When the (001) facet of Sc6Ru5Ge (space group Immm, orthorhombic) (20.2 Å thick) is calculated with SevenNet-0 (machine-learned potential), the E_surf is 1.59 J/m2.
We ran HSE06 hybrid DFT on the (110) facet of IrPt8 (space group I4/mmm, tetragonal) (17.6 Å thick) (remark: doubtful: it includes the strain energy of another functional's geometry) and found that its E_surf is 1.93 J/m2.